DFT results

## a-InGaZnO (In:Ga:Zn = 1:3:2), Zn atom (bonded to 4 O; 3.79 Å from the defect) at an O vacancy holding one H (charge -1; as H on metal; the missing O was bonded to 1 In, 1 Ga and 1 Zn; nearest metals Zn at 1.8 Å, In at 2.3 Å, Ga at 2.8 Å, Zn at 3.2 Å and Ga at 3.5 Å)
HSE06 on r²SCAN geometries results
remark: such values missed their lab check; a learned potential made the glass; metals trap two of the electrons, and in HSE06 such forms are almost never as stable as charge +1; includes a lasting rearrangement of the glass
⁶⁷Zn quadrupole coupling C_Q (eQV_zz/h): -20.9 MHz

## Al-doped HfO₂/SiO₂/Si(001), mean line of the regular Si atoms inside the amorphous SiO2 on the channel's lower face in a stack
r²SCAN ΔSCF on HSE06 geometries results
remark: one small model of the interface; includes this model's interface dipole
binding-energy separation between the Si 2p core level and the VBM of Si (calibrated with one measured line): 103.38 eV

## the aqueous oxidation of the Ge-Si bond of Ge(OSiH3)3-SiH3 (a cluster model of SiGe under its native oxide) by H2O2, 3 further explicit waters, etchant at 1 mol/L, multistep oxidation
ωB97M-V/C-PCM//B3LYP-D4 results
remark: this method missed its lab check; ωB97M-V's barriers for Ge and SiGe are far above those from measured etch rates
overall free-energy barrier ΔG‡ (25 °C, largest climb from the reactants or any earlier minimum): 87.5 kJ mol⁻¹
log10(k_Eyring/s⁻¹) per bond at 25 °C with 1 mol/L etchant: -2.5

## α-Al₂O₃ in R3̄c, complex of an interstitial H atom and a missing Al atom, charge 0, spin 1, about C1 symmetry, nucleus: Al with 6 O at 1.82 to 1.99 Å, 4.91 Å from the atom with the most spin
r²SCAN on HSE06 geometries results
remark: the ground state is unsure; the isotropic part lacks core polarization
²⁷Al isotropic hyperfine coupling constant: -9.71 MHz
²⁷Al anisotropic hyperfine constant b (A∥ = a + 2b): 0.50 MHz